monoclinic Sr2Ag2NpS5 (C2/m, no. 12) by r2SCAN => Bader partial charge averaged over Ag sites 0.36 e, Bader partial charge averaged over Sr sites 1.55 e, Bader partial charge averaged over Np sites 2.01 e, Bader partial charge averaged over S sites -1.17 e
triclinic Ag3Zn2Al2 (P-1, no. 2) by r2SCAN => Bader partial charge averaged over Ag sites -0.49 e, Bader partial charge averaged over Zn sites -0.10 e, Bader partial charge averaged over Al sites 0.83 e